Calculated properties

crystal	symmetry	system	method	remark	result
AlZr4B7	No. 187	-	PET-OMAD-S (machine-learned potential)	-	E_form -0.9 eV per atom
GaIrRuCa2Si	No. 25	-	r2SCAN	-	crystal density 6.325 g/cm3; avg. NN distance r_NN 2.621 Å; mean interatomic distance between iridium and its 4 nearest neighbouring atoms 2.456 Å; mean interatomic distance between ruthenium and its 4 nearest neighbouring atoms 2.456 Å
MgBaTe2	No. 123	-	LDA (VWN)	doubtful: it includes the strain energy of another functional's geometry	BaTe–MgTe mixing energy (Fm-3m endmembers as reference) 236.9 meV/atom
AlCa3O	No. 221	-	PET-OMAD-S (machine-learned potential)	-	bulk modulus B_0 53 GPa
Y2Sc3In2N7	R3m	-3% biaxial strain in the (0001) plane	HSE06	-	computed lowest direct bandgap 2.025 eV; energy difference ΔE with respect to the unstrained lattice 33.66 meV/atom; average in-plane stress (tensile positive) -15.02 GPa
Sr3S2Te	P-3m1	-	PET-OMAD-S (machine-learned potential)	-	bulk modulus B_0 45 GPa
TiW2Ta2	No. 12	-	HSE06	-	DOS within ~0.2 eV of E_F 0.730 states/eV per atom
CdCaO2	No. 152	-	MACE-MPA-0 (machine-learned potential)	-	mean atomic volume 17 Å³ per atom
LaNiAgGa	R3m	-	r2SCAN	-	frequency of the lowest Γ-point optical mode (negative values denote imaginary frequencies) 93.24 cm⁻¹
La2Pt2SbP	P3m1	-	HISS	-	DOS within ~0.2 eV of E_F 0.322 states/eV per atom
VZr2C	No. 187	at the lattice parameters of Zr2TiC	LDA	-	DOS within ~0.2 eV of E_F 1.288 states/eV per atom
ordered Ga0.4Al0.6Sb	No. 119	-	HSE06	-	computed energy band gap 1.3 eV
ZrMoNbN3	P3m1	-	r2SCAN	-	mean atomic volume 11 Å³ per atom
CsZn2BO3Cl2	R32	-1% biaxial strain in the (0001) plane	r2SCAN	-	mean atomic volume 23 Å³ per atom
BiVBaO6	No. 149	-	PBEsol+U	doubtful	ε_∞ (isotropic average) 5.463; long-wavelength refractive index n_∞ averaged over polarisation directions 2.337
Mg3N2	P63/mmc	-2.25% biaxial strain in the (0001) plane	r2SCAN	-	mean atomic volume 12 Å³ per atom